First-principles data

LiBC3 (Fmmm) by DFT (r2SCAN) → calculated energy band gap 0.00 eV
LiBaBi (#62) by hybrid DFT (HSE06) → calculated energy band gap 0.92 eV